GaAs, point defect Ir_i, charge -1, atom: As with 3 Ga at 2.43 Å, 2.2 Å from the defect | r2SCAN | QTAIM atomic charge of As in the ground state -0.60 e | Bader charge difference Δq of As (defective minus pristine crystal) 0.07 e